Formula; Space group; Functional; Enthalpy of formation [eV atom⁻¹]
weissbergite (TlSbS2); P-1; r2SCAN; -0.4